{"compound": "Ca2 La1 O6 Ta1", "space_group": "No. 148", "system": "at the lattice parameters of Sr2LaTaO6", "method": "DD-RSH-CAM+SOC", "calculated direct gap Eg,dir [eV]": 6.591}
{"compound": "ordered Ru5Si0.5Ge0.5", "space_group": "No. 12", "method": "PET-OMat-S (machine-learned potential)", "Debye temperature derived from elastic moduli [K]": 392.7}